Calculated properties

## an O vacancy in amorphous InGaZnO4 of low density (5.53 g/cm³), 168-atom sample no. 5
HSE06 + transition-state theory with r2SCAN prefactors results
remark: a learned potential made the glass; not checked against measurements; corrected for the glass's own relaxation
Ea(D) of the defect (q = +2, 100–400 °C): 1.42 eV
log10 of the frequency factor D0 for diffusion in cm²/s, charge +2, 100–400 °C: -1.7